Simulation summary

## MgAgAs-type PrNiBi
DFT (r2SCAN) results
bulk modulus B0: 80 GPa

## 2H-AgCoO2 (space group P63/mmc)
r2SCAN+U+rVV10 results
bulk modulus B0: 195 GPa

## ordered Mg0.4Cd0.2Zn0.4Se (space group Imm2, #44)
r2SCAN+rVV10 results
bulk modulus B0: 57 GPa

## Ti2GaSi3 (space group Amm2)
DFT (r2SCAN) results
bulk modulus B0: 134 GPa

## ScAgGe (space group P-62m)
DFT (r2SCAN) results
bulk modulus B0: 103 GPa

## Sr2V5O9 (space group P4/mmm, #123)
DFT (r2SCAN) results
bulk modulus B0: 190 GPa

## Zr6CoGa2 (space group P-62m, #189)
DFT (r2SCAN) results
bulk modulus B0: 113 GPa

## Li4Ni3Ti3Sb2O16 (space group P1, #1)
r2SCAN+U results
bulk modulus B0: 117 GPa